HSE run on zinc-blende AlAs (space group F-43m), Be on Al's site next to a vacancy of As, in its lowest form at each charge (remark: it may have changed its form; not checked against measurements) finished: E_f(ε) − E_f(0) for charge state q = 0, biaxial strain ε = -2% in the (001) plane, most favorable orientation = -312 meV, ΔE_form (-1% strain, uniaxial stress ∥ [110], q = 0, most stable orientation) = -104 meV